With PET-OMat-S (machine-learned potential), we obtain for ordered Sn0.1Si0.4Ge0.5 (I-4m2) ((001)-plane biaxial strain: -2.4%) a strain energy of 10.38 meV/atom and a ⟨σ_∥⟩ (tension positive) of -3.036 GPa.